We ran r²SCAN on a H interstitial defect in UCoGa5 (space group P4/mmm) and found that its E_bind (single H interstitial) is -0.37 eV, its relaxation volume of one H interstitial is 2.7 Å³ and its change in total magnetization of the cell upon insertion of one H atom is 0.00 Bohr magnetons.
When a H interstitial defect in Ti4Co9Al3 (space group Pm-3m) is calculated with r²SCAN, the E_bind (single H interstitial) is -0.01 eV, the relaxation volume of one H interstitial is 0.3 Å³, the change in total magnetization of the cell upon insertion of one H atom is -2.56 Bohr magnetons and the net moment loss −ΔM on addition of one H atom is 2.56 Bohr magnetons.
We ran r²SCAN on interstitial H in ZrPdZn (space group P63/mmc) and found that its E_bind (single H interstitial) is -0.14 eV, its relaxation volume of one H interstitial is 2.2 Å³ and its change in total magnetization of the cell upon insertion of one H atom is 0.00 Bohr magnetons.
When interstitial H in TiVC2 (space group I41/amd) is calculated with r²SCAN, the E_bind (single H interstitial) is -1.45 eV, the relaxation volume of one H interstitial is 3.5 Å³ and the change in total magnetization of the cell upon insertion of one H atom is 0.00 Bohr magnetons.
When a H interstitial defect in LiHfPd (space group P4/nmm) is calculated with r²SCAN, the E_bind (single H interstitial) is 0.84 eV, the relaxation volume of one H interstitial is 2.1 Å³ and the change in total magnetization of the cell upon insertion of one H atom is 0.00 Bohr magnetons.
When a H interstitial defect in WNiB2 (space group Cmcm) is calculated with r²SCAN, the E_bind (single H interstitial) is -1.37 eV, the relaxation volume of one H interstitial is 2.8 Å³ and the change in total magnetization of the cell upon insertion of one H atom is 0.50 Bohr magnetons.
We ran r2SCAN+rVV10 on a H interstitial defect in CaYSbTe (space group P4/mmm) and found that its E_bind (single H interstitial) is -1.08 eV, its relaxation volume of one H interstitial is 0.3 Å³ and its change in total magnetization of the cell upon insertion of one H atom is 0.00 Bohr magnetons.
We ran r²SCAN on interstitial H in orthorhombic LaInO3 (space group Pnma) (remark: may include the filling of a band) and found that its E_bind (single H interstitial) is -2.08 eV.
We ran r2SCAN+rVV10 on a H interstitial defect in BiTa3Nb15Sb10Te31 (space group P3m1) and found that its E_bind (single H interstitial) is -1.01 eV, its relaxation volume of one H interstitial is 4.5 Å³ and its change in total magnetization of the cell upon insertion of one H atom is 0.00 Bohr magnetons.
We ran r²SCAN on a H interstitial defect in KSn2Sb2 (space group R-3m) and found that its E_bind (single H interstitial) is -0.23 eV, its relaxation volume of one H interstitial is 9.0 Å³ and its change in total magnetization of the cell upon insertion of one H atom is 0.00 Bohr magnetons.
We ran r²SCAN on a H interstitial defect in LiAlMo2N4 (space group Pnnm) (remark: may include the filling of a band) and found that its E_bind (single H interstitial) is -2.13 eV.
When a H interstitial defect in AlB2-type vanadium diboride is calculated with r²SCAN, the E_bind (single H interstitial) is -2.16 eV, the relaxation volume of one H interstitial is 2.5 Å³ and the change in total magnetization of the cell upon insertion of one H atom is 0.00 Bohr magnetons.